DFT results

| Compound | Symmetry | System | Method | Remark | Result |
|---|---|---|---|---|---|
| NbSiAs (100) surface | P4/nmm | 5.2 Å slab | PBEsol | - | surface energy σ 2.2 J/m^2 |
| ZrGeSb | P4/nmm | - | optB86b-vdW | doubtful: it includes the strain energy of another functional's geometry | heat of formation -0.6 eV per atom |
| lithium indate | P4/nmm | Mn_Li, 12.5% Mn-doped, at a (001) biaxial strain of +1.5% (ordered structure's axes) | PBE+D3(BJ) | doubtful: the moment doesn't fit the electron count, so bands are partly filled on this k-mesh | total spin moment per cell 4.83 Bohr magnetons; maximum local spin moment 4.092 Bohr magnetons |
| ZrTiN2 | R-3m | neutral Ti-on-Zr antisite, 32-atom cell, from the pure elements | MACE-MPA-0 (machine-learned potential) | - | E_f 0.1 eV |